Calculated properties

crystal; system; method; remark; N···N distance in the TS, breaking bond [Å]; modulus of the imaginary harmonic frequency of the transition structure on a rigid slab [cm⁻¹]; total net Bader charge of the adsorbed species in the TS geometry [e]; zero-point energy correction to the forward activation energy [eV]
N2H4* → 2 NH2* on acac-precovered Ir(111) (3.1 acac/nm²); 1.61 nm² cell, acac: acetylacetonate; rev-vdW-DF2; "the layer has a lower arrangement that the search missed; the search may have missed a lower arrangement of the layer"; 2.05; 242; -0.01; -0.13